DFT results

According to r²SCAN molecular dynamics, a primary knock-on phosphorus atom in gallium phosphide GaP (F-43m) (individual trajectory, 144-atom cell, T = 0 K, struck atom bound to 4 Ga atoms and given 14.3 eV of kinetic energy, directed about 3° from [-1-1-1] and 3° from the direction of a bonding partner, Ga atom 2.4 Å forward along the recoil axis at a lateral offset of 0.1 Å) has a final N<sub>vac</sub>(Ga) of 1, a final N<sub>vac</sub>(P) of 0.00, a number of displaced atoms remaining (interstitial, off-site or antisite) of 1, a N<sub>repl</sub> (same-species replacements) of 0.00 and a final displacement of the primary knock-on atom of 0.2 angstrom.